## RhCuAl3 (I4mm)
DFT-PBEsol results
bulk modulus: 134 GPa

## HfMo2C2N (P3m1)
PET-OMat-S (machine-learned potential) results
remark: doubtful: the cell is unstable against strain in DFT
bulk modulus: 229 GPa

## CdCoSnSe4 (I-4)
DFT-PBEsol results
remark: not the ground state
bulk modulus: 31 GPa

## LiCaIrH6 (F-43m)
DFT (LDA) results
bulk modulus: 54 GPa

## Co2RhNi3Mg6 (Immm)
DFT-PBEsol results
bulk modulus: 106 GPa

## Al3InSb2Bi2 (Fmm2)
DFT-PBEsol results
bulk modulus: 45 GPa

## LaHgHfSb3 (P21/m)
MACE-MPA-0 (machine-learned potential) results
bulk modulus: 53 GPa

## FePtNi10 (C2/m)
EAM (force field) results
bulk modulus: 187 GPa

## CsLi2P (R-3m)
PBEsol+D3(BJ) results
bulk modulus: 25 GPa

## IrGaS (Pmn21)
PET-OMat-S (machine-learned potential) results
bulk modulus: 130 GPa

## TiMo2Pt (Ama2)
DFT-PBEsol results
bulk modulus: 247 GPa

## Pt2CdCu (P4/mmm)
DFT-PBEsol results
bulk modulus: 195 GPa